HISS+SOC gives NiRuGe2 in P21/m a density of electronic states g(E) within roughly 0.2 eV on either side of the Fermi level of 0.246 states/eV per atom.
DFT-PBEsol predicts that magnesium molybdenum nitride (Mg$_{3}$MoN$_{4}$) in Pmn2$_{1}$, orthorhombic has a computed band gap E$_{g}$ of 3.08 eV.